Calculated properties

When Al(acac)(CH$_3$)$_2$ adsorbed on Al/Ir-terminated IrAl(110) (acac: acetylacetonate) is calculated with RPBE//rev-vdW-DF2 (remark: the same calculation in rev-vdW-DF2 missed its lab check; a bond is so stretched that an adsorbate may be little more than its pieces), the E$_{ads}$ (negative if bound) is 0.51 eV and the energy of formation from Al(s), CH$_4$(g), H$_2$O(g) and H$_2$(g) is 6.30 eV.